Simulation summary

Crystal	Case	Method	Remark	¹⁷O quadrupole coupling constant (C_Q) [MHz]	Quadrupolar asymmetry
amorphous InGaZnO4	O atom (bonded to 4 In at 2.10 to 2.39 Å), defect-free, quenched sample 2	r²SCAN	such values missed their lab check; a learned potential made the glass	-2.32	0.62